First-principles data

When BiAl0.75Lu0.25O3/AgNbO3 on BiAl0.75Lu0.25O3(001) is calculated with a dielectric-dependent hybrid + SOC (remark: this method failed a lab check: barrier for electrons), the CBM of AgNbO3 relative to BiAl0.75Lu0.25O3 is -0.939 eV.
When AlTaO4 (space group Pbcn) is calculated with r²SCAN, the formation energy from the elements is -3.22 eV per atom.